DFT results

Within PBEsol, Ga2Al4N5As (space group No. 8) is found to have a transverse sound velocity vt of the polycrystalline aggregate of 4.165 km/s and a ΘD (elastic) of 598.4 K.